First-principles data

Hole carriers in chalcopyrite copper aluminium diselenide was studied in PBEsol on HSE06 bands+SOC, where its conductivity effective mass along a at room temperature equals 1.1 m₀ and its conductivity effective mass m*σ along c (T = 300 K) equals 0.57 m₀.
Hole carriers in chalcopyrite copper gallium disulfide was studied in PBEsol on HSE06 bands+SOC, where its conductivity effective mass along a at room temperature equals 1.1 m₀ and its conductivity effective mass m*σ along c (T = 300 K) equals 0.66 m₀.
Within PBEsol on HSE06 bands, hole carriers in orthorhombic Al4CO4 (aluminium tetraoxycarbide) (Cmc21) (remark: At their thermal speed the carriers would travel less than 0.5 nm between collisions, so transport in bands, which the calculation assumes, doesn't hold) is found to have a conductivity effective mass along a at room temperature of 5.6 m₀, a conductivity effective mass along b at room temperature of 20 m₀ and a conductivity effective mass m*σ along c (T = 300 K) of 14 m₀.
N-type conduction in hexagonal diamond elemental silicon was studied in PBEsol on HSE06 bands (remark: The power factor isn't converged with the carriers' mesh of wavevectors), where its conductivity effective mass along a at room temperature equals 0.20 m₀ and its conductivity effective mass m*σ along c (T = 300 K) equals 1.1 m₀.
N-type conduction in hexagonal boron nitride was studied in PBEsol on HSE06 bands (remark: The power factor isn't converged with the carriers' mesh of wavevectors), where its conductivity effective mass along a at room temperature equals 0.45 m₀ and its conductivity effective mass m*σ along c (T = 300 K) equals 2.6 m₀.
Within PBEsol on HSE06 bands, n-type conduction in beta-indium(II) selenide is found to have a conductivity effective mass along a at room temperature of 0.15 m₀ and a conductivity effective mass m*σ along c (T = 300 K) of 0.11 m₀.
Within PBEsol on HSE06 bands+SOC, electrons in GeS2 (I-42d) is found to have a conductivity effective mass along a at room temperature of 1.4 m₀ and a conductivity effective mass m*σ along c (T = 300 K) of 0.73 m₀.
Within PBEsol on HSE06 bands+SOC, hole carriers in Föppl-structure dilithium peroxide (remark: At their thermal speed the carriers would travel less than 0.5 nm between collisions, so transport in bands, which the calculation assumes, doesn't hold) is found to have a conductivity effective mass along a at room temperature of 4.6 m₀ and a conductivity effective mass m*σ along c (T = 300 K) of 2.9 m₀.